r2SCAN predicts that monoclinic Mn4Al3Si5 (C2) has a formation energy of -0.2 eV per atom.
r2SCAN predicts that the (10-12) surface of hexagonal Mn2GeC (P6_3/mmc) has a surface energy of 1.4 J/m².